DFT results

With DD-RSH-CAM, we obtain for C$_6$H$_8$Br$_4$Hg$_2$N$_2$ (P-1) (at the lattice parameters of C$_6$H$_8$Cl$_4$Hg$_2$N$_2$) a calculated direct band gap of 4.959 eV. With DFT (LDA), we obtain for Mg$_3$Zn$_3$S$_4$Se$_2$ (P3m1) a calculated direct band gap of 1.974 eV. With DFT-HSE06, we obtain for Ga$_2$Al$_5$Sb$_7$ (R3m) a calculated direct band gap of 1.292 eV and a harmonic mean of the directional hole effective masses of 0.166 mₑ. Calculations on monoclinic AgCNS ((100)-plane biaxial strain: -0.5%) with DFT-HSE06 yield a calculated direct band gap of 3.812 eV. With DFT-HSE06, we obtain for BaAl$_2$Ga$_2$O$_7$ (P6$_3$/m) (pressure: 1.5 GPa) a calculated direct band gap of 5.886 eV and a harmonic mean of the directional hole effective masses of 2.163 mₑ. Calculations on SnCd$_3$SeTe$_3$ (R3m) with PBE0 yield a calculated direct band gap of 2.445 eV. Calculations on CdPb$_3$Zn$_2$O$_6$ (Cmm2) (at the lattice parameters of CdSn$_3$Zn$_2$O$_6$) with GW (G₀W₀@r²SCAN) yield a calculated direct band gap of 1.708 eV. With DFT-PBEsol, we obtain for Ba$_2$MgBi$_2$ (Cmc2$_1$) (-0.8% strain applied along the [010] axis) a calculated direct band gap of 0.507 eV. With HSE12, we obtain for AgCd$_2$InS$_4$ (Cm) a calculated direct band gap of 1.615 eV and an optical transition energy (median) of 7.032 eV. Calculations on TiSiO$_4$ (Cmmm) with GW (G₀W₀@r²SCAN) yield a calculated direct band gap of 3.030 eV. Calculations on ThCu$_2$P$_2$ (P-3m1) with DFT-PBEsol (remark: doubtful: the gap is so narrow that the bands may be crossed or inverted) yield a calculated direct band gap of 0.475 eV. Calculations on C$_2$H$_2$N$_2$O (Pnma) with rVV10 yield a calculated direct band gap of 3.725 eV.